Simulation summary

Within r²SCAN, trigonal Cs$_2$H$_6$NaRh (P$\bar{3}$m1) is found to have a Cs-site V$_{zz}$ of 10.7 ×10²¹ V/m², a cesium electric field gradient (EFG) asymmetry parameter of 0.00, a magnitude of the Cs quadrupole coupling constant of 0.884 MHz, a frequency of the uppermost Cs NQR line of 0.190 MHz, a Na-site V$_{zz}$ of -3.57 ×10²¹ V/m² and a sodium electric field gradient (EFG) asymmetry parameter of 0.00. ScTiAs (I4/mmm) was studied in r²SCAN, where its Sc-site V$_{zz}$ equals -2.35 ×10²¹ V/m², its scandium electric field gradient (EFG) asymmetry parameter equals 0.01, its magnitude of the Sc quadrupole coupling constant equals 12.5 MHz, its frequency of the uppermost Sc NQR line equals 2.67 MHz, its Ti-site V$_{zz}$ equals -2.12 ×10²¹ V/m² and its titanium electric field gradient (EFG) asymmetry parameter equals 0.40. Within r²SCAN, GdV6Sn6 (P6/mmm) is found to have a Gd-site V$_{zz}$ of 2.57 ×10²¹ V/m², a gadolinium electric field gradient (EFG) asymmetry parameter of 0.12, a magnitude of the Gd quadrupole coupling constant of 79.0 MHz, a frequency of the uppermost Gd NQR line of 39.6 MHz, a V-site V$_{zz}$ of -3.86 ×10²¹ V/m² and a vanadium electric field gradient (EFG) asymmetry parameter of 0.69. Within r²SCAN, orthorhombic In$_2$Sr$_2$Zn (Amm2) is found to have a Zn-site V$_{zz}$ of 6.16 ×10²¹ V/m², a zinc electric field gradient (EFG) asymmetry parameter of 0.74, a magnitude of the Zn quadrupole coupling constant of 18.2 MHz and a frequency of the uppermost Zn NQR line of 5.02 MHz. Within r2SCAN+rVV10, monoclinic C$_{14}$H$_{16}$CdN$_2$O$_6$S (C2/c) is found to have a S-site V$_{zz}$ of -0.80 ×10²¹ V/m², a sulfur electric field gradient (EFG) asymmetry parameter of 0.69, a magnitude of the S quadrupole coupling constant of 1.33 MHz and a frequency of the uppermost S NQR line of 0.719 MHz. Within r²SCAN, monoclinic Cu$_5$Ge$_2$S$_7$ (C2) is found to have a Ge-site V$_{zz}$ of 6.30 ×10²¹ V/m², a germanium electric field gradient (EFG) asymmetry parameter of 0.07, a magnitude of the Ge quadrupole coupling constant of 29.9 MHz and a frequency of the uppermost Ge NQR line of 4.98 MHz. hexagonal AlEuSn (P6$_3$/mmc) was studied in r²SCAN, where its Al-site V$_{zz}$ equals 1.08 ×10²¹ V/m², its aluminum electric field gradient (EFG) asymmetry parameter equals 0.00, its magnitude of the Al quadrupole coupling constant equals 3.81 MHz, its frequency of the uppermost Al NQR line equals 1.14 MHz, its Sn-site V$_{zz}$ equals -7.97 ×10²¹ V/m² and its tin electric field gradient (EFG) asymmetry parameter equals 0.00. rhombohedral Ag$_2$Ga$_{13}$ (R$\bar{3}$m) was studied in r²SCAN, where its Ag-site V$_{zz}$ equals -2.35 ×10²¹ V/m² and its silver electric field gradient (EFG) asymmetry parameter equals 0.00. C11H5AuCl2F5N (P-1) was studied in r2SCAN+rVV10, where its N-site V$_{zz}$ equals -3.46 ×10²¹ V/m², its nitrogen electric field gradient (EFG) asymmetry parameter equals 0.03, its magnitude of the N quadrupole coupling constant equals 1.71 MHz and its frequency of the uppermost N NQR line equals 1.30 MHz. Within r²SCAN, trigonal AlO$_8$P$_2$Sr (P$\bar{3}$m1) is found to have a Sr-site V$_{zz}$ of -5.11 ×10²¹ V/m², a strontium electric field gradient (EFG) asymmetry parameter of 0.00, a magnitude of the Sr quadrupole coupling constant of 37.7 MHz, a frequency of the uppermost Sr NQR line of 6.28 MHz, an Al-site V$_{zz}$ of 0.08 ×10²¹ V/m² and an aluminum electric field gradient (EFG) asymmetry parameter of 0.00. Within r²SCAN, orthorhombic LaPt$_5$Sn$_2$ (Immm) is found to have a La-site V$_{zz}$ of 11.3 ×10²¹ V/m², a lanthanum electric field gradient (EFG) asymmetry parameter of 0.48, a magnitude of the La quadrupole coupling constant of 56.5 MHz, a frequency of the uppermost La NQR line of 11.8 MHz, a Sn-site V$_{zz}$ of 15.8 ×10²¹ V/m² and a tin electric field gradient (EFG) asymmetry parameter of 0.06. CaMnMo2O8 (I-4m2) was studied in r2SCAN+U, where its Ca-site V$_{zz}$ equals 4.79 ×10²¹ V/m², its calcium electric field gradient (EFG) asymmetry parameter equals 0.00, its magnitude of the Ca quadrupole coupling constant equals 4.73 MHz, its frequency of the uppermost Ca NQR line equals 1.01 MHz, its Mn-site V$_{zz}$ equals 3.97 ×10²¹ V/m² and its manganese electric field gradient (EFG) asymmetry parameter equals 0.00. Within r²SCAN, orthorhombic Au$_6$Cu$_5$Sc (Cmmm) is found to have a Sc-site V$_{zz}$ of 1.12 ×10²¹ V/m², a scandium electric field gradient (EFG) asymmetry parameter of 0.15, a magnitude of the Sc quadrupole coupling constant of 5.93 MHz and a frequency of the uppermost Sc NQR line of 1.27 MHz. La3Ni2Zn2 (C2/m) was studied in r²SCAN, where its Ni-site V$_{zz}$ equals 6.63 ×10²¹ V/m², its nickel electric field gradient (EFG) asymmetry parameter equals 0.85, its magnitude of the Ni quadrupole coupling constant equals 26.0 MHz, its frequency of the uppermost Ni NQR line equals 14.5 MHz, its Zn-site V$_{zz}$ equals -5.86 ×10²¹ V/m² and its zinc electric field gradient (EFG) asymmetry parameter equals 0.59. Within r2SCAN+rVV10, rhombohedral ordered Cs$_{0.5}$Li$_{0.5}$InCl$_4$ (R$\bar{3}$) is found to have a Cs-site V$_{zz}$ of 0.44 ×10²¹ V/m², a cesium electric field gradient (EFG) asymmetry parameter of 0.00, a magnitude of the Cs quadrupole coupling constant of 0.037 MHz, a frequency of the uppermost Cs NQR line of 0.008 MHz, a Li-site V$_{zz}$ of -0.006 ×10²¹ V/m² and a lithium electric field gradient (EFG) asymmetry parameter of 0.00. Au4BiSb (Amm2) was studied in r²SCAN, where its Bi-site V$_{zz}$ equals -12.1 ×10²¹ V/m², its bismuth electric field gradient (EFG) asymmetry parameter equals 0.21, its magnitude of the Bi quadrupole coupling constant equals 124 MHz, its frequency of the uppermost Bi NQR line equals 20.5 MHz, its Sb-site V$_{zz}$ equals 5.87 ×10²¹ V/m² and its antimony electric field gradient (EFG) asymmetry parameter equals 0.58. Cs2Li3GaSe4 (Ibam) was studied in r2SCAN+rVV10, where its Cs-site V$_{zz}$ equals -2.59 ×10²¹ V/m², its cesium electric field gradient (EFG) asymmetry parameter equals 0.65, its magnitude of the Cs quadrupole coupling constant equals 0.215 MHz, its frequency of the uppermost Cs NQR line equals 0.044 MHz, its Ga-site V$_{zz}$ equals 0.81 ×10²¹ V/m² and its gallium electric field gradient (EFG) asymmetry parameter equals 0.34. monoclinic Ir$_2$NiZn (Cm) was studied in r²SCAN, where its Ni-site V$_{zz}$ equals -1.95 ×10²¹ V/m², its nickel electric field gradient (EFG) asymmetry parameter equals 0.59, its magnitude of the Ni quadrupole coupling constant equals 7.65 MHz, its frequency of the uppermost Ni NQR line equals 4.04 MHz, its Zn-site V$_{zz}$ equals -4.11 ×10²¹ V/m² and its zinc electric field gradient (EFG) asymmetry parameter equals 0.37. monoclinic Mg$_2$Pd$_2$Zn$_3$ (C2/m) was studied in r²SCAN, where its Mg-site V$_{zz}$ equals 0.50 ×10²¹ V/m², its magnesium electric field gradient (EFG) asymmetry parameter equals 0.27, its magnitude of the Mg quadrupole coupling constant equals 2.39 MHz, its frequency of the uppermost Mg NQR line equals 0.706 MHz, its Pd-site V$_{zz}$ equals -3.64 ×10²¹ V/m² and its palladium electric field gradient (EFG) asymmetry parameter equals 0.11. Within r²SCAN, hexagonal InSe$_2$Ta (P$\bar{6}$m2) is found to have an In-site V$_{zz}$ of 5.53 ×10²¹ V/m², an indium electric field gradient (EFG) asymmetry parameter of 0.00, a magnitude of the In quadrupole coupling constant of 103 MHz, a frequency of the uppermost In NQR line of 17.2 MHz, a Ta-site V$_{zz}$ of -12.0 ×10²¹ V/m² and a tantalum electric field gradient (EFG) asymmetry parameter of 0.00. rhombohedral ILaTl (R$\bar{3}$m) was studied in r2SCAN+rVV10, where its Tl-site V$_{zz}$ equals -2.43 ×10²¹ V/m², its thallium electric field gradient (EFG) asymmetry parameter equals 0.00, its La-site V$_{zz}$ equals 2.26 ×10²¹ V/m², its lanthanum electric field gradient (EFG) asymmetry parameter equals 0.00, its magnitude of the La quadrupole coupling constant equals 11.3 MHz and its frequency of the uppermost La NQR line equals 2.42 MHz. monoclinic AgAl$_6$Ga$_5$ (C2/m) was studied in r²SCAN, where its Ag-site V$_{zz}$ equals -2.80 ×10²¹ V/m² and its silver electric field gradient (EFG) asymmetry parameter equals 0.07. Within r²SCAN, orthorhombic Ir$_2$Ni$_5$Zn (Fmm2) is found to have a Zn-site V$_{zz}$ of -1.96 ×10²¹ V/m², a zinc electric field gradient (EFG) asymmetry parameter of 0.76, a magnitude of the Zn quadrupole coupling constant of 5.79 MHz and a frequency of the uppermost Zn NQR line of 1.59 MHz. Within r²SCAN, LaMg10Pd2 (Fmmm) is found to have a La-site V$_{zz}$ of 5.74 ×10²¹ V/m², a lanthanum electric field gradient (EFG) asymmetry parameter of 0.65, a magnitude of the La quadrupole coupling constant of 28.6 MHz, a frequency of the uppermost La NQR line of 5.86 MHz, a Pd-site V$_{zz}$ of -8.10 ×10²¹ V/m² and a palladium electric field gradient (EFG) asymmetry parameter of 0.60.